Computed values

| Crystal | Space group | Case | Method | Work function [eV] |
|---|---|---|---|---|
| ZrRh | Cmcm | (111) surface | DFT-r2SCAN | 4.0 |